First-principles data

Ag₂Ba₂S₂Se (C2/m, #12), (001) surface, 5.9 Å thick film by rev-vdW-DF2 (remark: doubtful: it includes the strain energy of another functional's geometry) -> surface energy γ 0.4 J/m2